compound; symmetry; system; method; remark; result
LaLuV2O8; I-4m2, #119; +1% (001) biaxial strain; r²SCAN+rVV10; -; "strain energy 2.011 meV atom⁻¹; average of the two in-plane principal stresses (tension taken as positive) 2.272 GPa"
Sr2H4SeS3; Cm; -2% uniaxial strain along [001]; PET-OMat-S+D3(BJ) (machine-learned potential); -; "strain energy 0.444 meV atom⁻¹; applied uniaxial stress (σ > 0 for tension) -0.316 GPa"
H6O2ICl; R3m, #160; -2% (0001) biaxial strain; PET-MAD-S 1.6+D3(BJ) (machine-learned potential); -; "strain energy 1.130 meV atom⁻¹; average of the two in-plane principal stresses (tension taken as positive) -0.628 GPa"
L12 Pt3Ag; Pm-3m, #221; under uniaxial strain of +2% in the [110] direction, other dimensions fixed; PET-OMat-S (machine-learned potential); -; "strain energy 5.350 meV atom⁻¹; applied uniaxial stress (σ > 0 for tension) 5.142 GPa"
AgCuIn2Te4; I-42m, #121; +2% (001) biaxial strain, out-of-plane dimension fixed; PET-OMat-S (machine-learned potential); -; "strain energy 6.791 meV atom⁻¹; average of the two in-plane principal stresses (tension taken as positive) 1.570 GPa"
thortveitite-type Sc2Ge2O7; C2/m; -1.5% biaxial strain in the (100) plane; optB88-vdW; -; "strain energy 3.339 meV atom⁻¹; average of the two in-plane principal stresses (tension taken as positive) -2.797 GPa"
AgMnO2; C2/m, #12; +1% (100) biaxial strain; PET-OMat-S (machine-learned potential); not the ground state; "strain energy 1.625 meV atom⁻¹; average of the two in-plane principal stresses (tension taken as positive) 2.022 GPa"
InGaZnO4; R3m; -1% biaxial strain in the (0001) plane; vdW-DF3-opt2; -; "strain energy 2.440 meV atom⁻¹; average of the two in-plane principal stresses (tension taken as positive) -2.826 GPa"
ZrMoZn4; F-43m, #216; +1% (111) biaxial strain, out-of-plane dimension fixed; PET-OMat-S (machine-learned potential); -; "strain energy 2.874 meV atom⁻¹; average of the two in-plane principal stresses (tension taken as positive) 2.885 GPa"
ordered Mg0.75Zn0.25O; P-6m2, #187; +1% axial strain in the [11-20] direction; PET-OMAD-S (machine-learned potential); -; "strain energy 0.273 meV atom⁻¹; applied uniaxial stress (σ > 0 for tension) 0.801 GPa"
monoclinic aluminum niobate; -; -1.5% axial strain in the [010] direction; DFT-r2SCAN; -; "strain energy 2.413 meV atom⁻¹; applied uniaxial stress (σ > 0 for tension) -4.390 GPa"
CuAu-ordered copper indium sulfide; -; +1% (001) biaxial strain; DFT-r2SCAN; -; "strain energy 1.049 meV atom⁻¹; average of the two in-plane principal stresses (tension taken as positive) 0.783 GPa"
silicon carbide; C2/m, #12; -1.2% axial strain in the [100] direction; PBE0; -; "strain energy 2.174 meV atom⁻¹; applied uniaxial stress (σ > 0 for tension) -5.434 GPa"
Sr3InO; Pm-3m; +2% biaxial strain in the (001) plane, other dimensions held; SevenNet-l3i5 (machine-learned potential); -; "strain energy 5.830 meV atom⁻¹; average of the two in-plane principal stresses (tension taken as positive) 1.535 GPa"
stannite Cu2HgSiTe4; I-42m, #121; +3% (110) biaxial strain, out-of-plane dimension fixed; PET-MAD-S 1.6+D3(BJ) (machine-learned potential); -; "strain energy 19.14 meV atom⁻¹; average of the two in-plane principal stresses (tension taken as positive) 3.411 GPa"
copper molybdate-III; -; -4.5% (010) biaxial strain; PET-OMat-S (machine-learned potential); not the ground state; "strain energy 26.78 meV atom⁻¹; average of the two in-plane principal stresses (tension taken as positive) -8.772 GPa"